Calculated properties

## ZrVS3Se in Cm
rVV10 results
remark: without LO-TO splitting
top zone-centre optical mode: 328 1/cm

## vacancy-ordered double perovskite Cs2HfBr6 in Fm-3m, started as Fm-3m
r2SCAN+D3(BJ) results
remark: without LO-TO splitting
top zone-centre optical mode: 203 1/cm

## HgAlSbTe in R3m
PET-OMAD-S+D3(BJ) (machine-learned potential) results
remark: without LO-TO splitting
top zone-centre optical mode: 317 1/cm

## SnGaSb in P-3m1
hybrid DFT (HSE06) results
remark: without LO-TO splitting
top zone-centre optical mode: 246 1/cm